First-principles data

DLPNO-CCSD(T)/CBS//B3LYP-D4 plus ωB97M-V/SMD solvation gives the hydrolysis of the Si–F bond of Si(OH)<sub>3</sub>-F in water (no added explicit water, 1 mol L⁻¹ etchant, associative reaction path) (remark: this method missed its lab check; in ωB97M-V/SMD it lies below a neighboring minimum, so is no barrier from that side) a Gibbs energy of the first transition state relative to the separated reactants (Si-O forms, 25 °C) of 38.2 kJ/mol.
ωB97M-V/SMD//B3LYP-D4 predicts that the cleavage of the Y–O bond by HF in water for the Y(OH)F(H<sub>2</sub>O)-OY(OH)<sub>2</sub>(H<sub>2</sub>O) cluster model of Y<sub>2</sub>O<sub>3</sub> (1 M etchant, 3 more waters treated explicitly, bond from the metal to the incoming group forms first) (remark: this method missed its lab check; includes the metal's uptake of water; the metal may hold too few waters; forms with a further bridge, which can be much lower, were left out) has a Gibbs energy of the first transition state relative to the separated reactants (Y-F forms, 25 °C) of -91.7 kJ/mol, a Gibbs energy of the intermediate relative to the separated reactants (with the bond whole and a new group other than water on the metal, 25 °C) of -135.7 kJ/mol, a Gibbs energy of the second transition state relative to the separated reactants (Y-O breaks, 25 °C) of -99.1 kJ/mol and a Gibbs energy of the product complex relative to the separated reactants (25 °C) of -104.2 kJ/mol.
ωB97M-V/C-PCM//B3LYP-D4 predicts that the aqueous-phase reaction of F⁻ with SiF<sub>3</sub>-SiH(SiH<sub>3</sub>)<sub>2</sub> (Si cluster model) that breaks the Si-Si bond (plus 3 explicit H2O, etchant conc. 1 M, proceeding associatively) (remark: this method missed its lab check; no saddle was found, so a constrained structure stands in for it) has a Gibbs energy of the first transition state relative to the separated reactants (Si-F forms, 25 °C) of 35.7 kJ/mol.
LC-ωPBE-D3(BJ)/SMD//B3LYP-D4 gives the Zr-O bond-breaking reaction in aqueous etching of Zr silicate by the F⁻ ion (cluster model Zr(OH)<sub>3</sub>-OSi(OH)<sub>3</sub>) (1 M etchant, 3 more waters treated explicitly, bond from the metal to the incoming group forms first) (remark: this method missed its lab check; includes the metal's uptake of water; the metal may hold too few waters; forms with a further bridge, which can be much lower, were left out) a Gibbs energy of the first transition state relative to the separated reactants (Zr-F forms and Zr-O breaks, 25 °C) of 4.2 kJ/mol.